Simulation summary

Crystal  Space group  System  Functional  Net spin moment of the cell [μB]  Largest spin moment on one atom [μB]
Cs1 F7 Sc2  #65  neutral native F interstitial, periodic cell with 30 atoms  r2SCAN meta-GGA  1  0.489